Calculated properties

| Compound | Symmetry | Case | Theory | Remark | Result |
|---|---|---|---|---|---|
| ordered Hf0.5Zr0.5O2 | Pc | C(O)-V(O) associate, polar orthorhombic phase, Hf and Zr in alternate (001) planes, charge -1, spin 1/2, on the O site with 1 Hf and 2 Zr at a mean 2.11 Å and the O site with 2 Hf and 2 Zr at a mean 2.19 Å, about C1 symmetry, nucleus: Hf with 5 O at 2.08 to 2.21 Å and 1 C at 2.12 Å, 3.93 Å from the atom with the most spin | hybrid DFT (HSE06) | this charge is never the stable one | net spin on the atom (in its Voronoi cell) 0.134 electrons; net s spin on the atom (in its PAW sphere) 0.001 electrons; net p spin on the atom (in its PAW sphere) 0.003 electrons; net d spin on the atom (in its PAW sphere) 0.052 electrons |
| 4H-silicon carbide | - | Al(Si)-O(i) associate, 4H polytype, charge 0, spin 1/2, on the quasi-cubic site of Si, about Cs symmetry, nucleus: C with 3 Si at 1.86 to 1.88 Å and 1 Al at 1.97 Å, 3.07 Å from the atom with the most spin | r2SCAN on HSE06 geometries | - | net spin on the atom (in its Voronoi cell) 0.054 electrons |
| silicon-I | - | Al(Si)-Au(Si) associate, charge +1, spin 1/2, about Cs symmetry, nucleus: Si with 3 Si at 2.34 to 2.36 Å and 1 Al at 2.42 Å, 6.13 Å from the atom with the most spin | PBEsol on HSE06 geometries | - | net spin on the atom (in its Voronoi cell) 0.037 electrons |
| monoclinic hafnium oxide | - | Al(Hf)-F(O) associate, charge +1, spin 1/2, on the O site with 3 Hf at a mean 2.08 Å, about C1 symmetry, nucleus: Hf with 6 O at 2.02 to 2.23 Å and 1 F at 2.21 Å, 2.19 Å from the atom with the most spin | PBEsol on HSE06 geometries | a lower, rearranged state exists | net spin on the atom (in its Voronoi cell) -0.003 electrons |
| zinc-blende gallium phosphide | F-43m | O(P) center, charge 0, spin 1/2, about C3v symmetry, nucleus: P with 4 Ga at 2.36 Å, 5.95 Å from the atom with the most spin, mean of 3 alike | hybrid DFT (HSE06) | - | net spin on the atom (in its Voronoi cell) 0.016 electrons; net s spin on the atom (in its PAW sphere) 0.003 electrons; net p spin on the atom (in its PAW sphere) 0.007 electrons |
| HfSiO4 | I41/amd | vacancy of O next to a vacancy of O, charge +1, spin 1/2, about C2v symmetry, nucleus: Hf with 7 O at 2.03 to 2.25 Å, 3.67 Å from the atom with the most spin, mean of 2 alike | DD-PBE0 on HSE06 geometries | - | net spin on the atom (in its Voronoi cell) 0.099 electrons |
| β-silicon nitride | - | C(Si)-C(Si) associate, charge +1, spin 1/2, about Cs symmetry, nucleus: Si with 4 N at 1.71 to 1.77 Å, 3.95 Å from the atom with the most spin, mean of 2 alike | hybrid DFT (HSE06) | - | net spin on the atom (in its Voronoi cell) 0.003 electrons; net p spin on the atom (in its PAW sphere) 0.001 electrons; net d spin on the atom (in its PAW sphere) 0.001 electrons |
| zinc-blende Si0.5Ge0.5 | F-43m | Cu(Si) center, an ordered alloy, charge -2, spin 1/2, about Cs symmetry, nucleus: Si with 4 Ge at 2.41 Å, 2.41 Å from the atom with the most spin, mean of 2 alike | DD-PBE0 on HSE06 geometries | - | net spin on the atom (in its Voronoi cell) 0.033 electrons |
| cubic gallium arsenide | - | C(i) center, charge +1, spin 1/2, about C2v symmetry, nucleus: Ga with 4 As at 2.43 to 2.46 Å, 3.47 Å from the atom with the most spin, mean of 4 alike | DD-PBE0 on HSE06 geometries | - | net spin on the atom (in its Voronoi cell) 0.030 electrons |
| wurtzite zinc oxide | P63mc | F(O)-V(Zn) associate, charge +1, spin 1, about Cs symmetry, nucleus: F with 3 Zn at 2.05 to 2.06 Å, part of the defect, 3.61 Å from the atom with the most spin | PBEsol on HSE06 geometries | - | net spin on the atom (in its Voronoi cell) 0.002 electrons |
| low quartz (silica) | - | C(O)-C(O) associate, charge +1, spin 1/2, about C1 symmetry, nucleus: Si with 3 O at 1.59 to 1.60 Å and 1 C at 1.88 Å, 3.08 Å from the atom with the most spin | PBEsol on HSE06 geometries | this charge is never the stable one | net spin on the atom (in its Voronoi cell) 0.041 electrons |
| rutile tin dioxide | P42/mnm | Fe(Sn) center, charge -1, spin 5/2, about D2h symmetry, nucleus: Sn with 6 O at 2.05 to 2.07 Å, 4.76 Å from the atom with the most spin, mean of 4 alike | r2SCAN on HSE06 geometries | - | net spin on the atom (in its Voronoi cell) 0.000 electrons |
| hexagonal lanthanum oxide | P-3m1 | H(i)-O(i) associate, charge 0, spin 1/2, about Cs symmetry, nucleus: La with 7 O at 2.30 to 3.00 Å and 1 H at 2.70 Å, 2.54 Å from the atom with the most spin, mean of 2 alike | hybrid DFT (HSE06) | this charge is never the stable one | net spin on the atom (in its Voronoi cell) -0.009 electrons; net p spin on the atom (in its PAW sphere) -0.001 electrons; net d spin on the atom (in its PAW sphere) -0.005 electrons; net f spin on the atom (in its PAW sphere) -0.001 electrons |
| InGaZnO4 | P2/m | N on O's site next to a vacancy of In, Ga and Zn ordered in rows, charge 0, spin 1, on the In site with 6 O at a mean 2.19 Å and the O site with 1 Ga and 3 In at a mean 2.15 Å, about C1 symmetry, nucleus: O with 2 Ga at 1.87 to 2.19 Å and 2 Zn at 1.95 to 1.97 Å, 3.06 Å from the atom with the most spin | r2SCAN on HSE06 geometries | - | net spin on the atom (in its Voronoi cell) 0.023 electrons |
| c-indium oxide | - | Co(In) center, charge +1, spin 1/2, on the In site with 6 O at a mean 2.18 Å, about S6 symmetry, nucleus: Co with 6 O at 1.94 Å, part of the defect and with the most spin | r2SCAN on HSE06 geometries | - | net spin on the atom (in its Voronoi cell) 1.043 electrons |
| C (carbon) | Fd-3m | O(C) center, charge -1, spin 1/2, about Cs symmetry, nucleus: C with 4 C at 1.53 to 1.55 Å, 2.34 Å from the atom with the most spin | r2SCAN on HSE06 geometries | - | net spin on the atom (in its Voronoi cell) 0.020 electrons |